monoclinic HfWMo2N4 in C2/m, +3% biaxial strain in the (001) plane, other dimensions held; r2SCAN; mean nearest-neighbour (NN) spacing: 2.221 angstrom; d_min(W–first shell): 2.248 angstrom; largest W–ligand distance in the first coordination shell: 2.250 angstrom
chalcopyrite beryllium silicon nitride, -1.6% uniaxial strain along [001]; PBE; harmonic average of the effective mass of holes over crystal directions: 0.729 m_0
rhombohedral Mg5In in R32; r2SCAN; formation enthalpy: -0.06 eV per atom
rhombohedral InBNSb in R3m; SevenNet-0 (machine-learned potential) (remark: doubtful: it relaxed to a cell whose proportions differ from the given one's by over 8%); isotropic shear modulus μ (Hill approximation): 17.77 GPa; Young's modulus E in the Hill approximation: 48.47 GPa; elastic stiffness constant C11: 83.43 GPa; elastic stiffness constant C12: 50.01 GPa; elastic stiffness constant C13: 38.29 GPa; elastic stiffness constant C33: 115.8 GPa
Ge8S2Se5Te in Pm, -2% uniaxial strain along [100]; LDA; electron effective mass m*: 0.28 m_0
Rb2KAsF6 in Fm-3m, on the lattice of Rb2KInF6; HSEsol; calculated minimum direct band gap: 5.858 eV
orthorhombic Pt4Pd2GeSi2 in Immm; r2SCAN; volume per atom: 15.8 Å^3/atom
monoclinic ZrTi3Si4 in Pm, +3% biaxial strain in the (100) plane; PET-OMAD-S (machine-learned potential); volume per atom: 15.9 Å^3/atom